Simulation summary

InGa2P3 in C222 / r2SCAN meta-GGA / lattice constant a: 5.598 Å / lattice constant b: 16.79 Å / lattice constant c: 5.616 Å / density: 4.370 g/cm³ / mean distance to the nearest neighbour: 2.401 Å
Br3 Cl1 Hf2 S4 in P1 / r2SCAN+D3(BJ) / lattice constant a: 6.614 Å / lattice constant b: 6.787 Å / lattice constant c: 7.124 Å / density: 4.965 g/cm³ / mean distance to the nearest neighbour: 2.400 Å